Simulation summary

Within LDA, Ta2NbMo9 [Immm] (remark: doubtful: it includes the strain energy of another functional's geometry) is found to have an energy of mixing from NbMo3 and TaMo3 in the Fm-3m structure of -0.258 meV/atom.